First-principles data

Task: estimate the AM05 result for SnPb<sub>3</sub>Se<sub>4</sub> [Pm-3m, cubic] (remark: doubtful: the cell and its end members may not have kept one structure).
Answer: ΔE<sub>mix</sub> vs. Fm-3m PbSe and Fm-3m SnSe 5.631 meV atom⁻¹

Q: What does DFT (PBE) give for SnPbSe<sub>2</sub> [P4/mmm, tetragonal]?
A: The ΔE<sub>mix</sub> vs. Fm-3m PbSe and Fm-3m SnSe is 6.740 meV atom⁻¹.

Q: What does PBE0 give for Sn<sub>3</sub>PbSe<sub>4</sub> [Pm-3m, cubic] (remark: doubtful: it includes the strain energy of another functional's geometry)?
A: The ΔE<sub>mix</sub> vs. Fm-3m PbSe and Fm-3m SnSe is 20.74 meV atom⁻¹.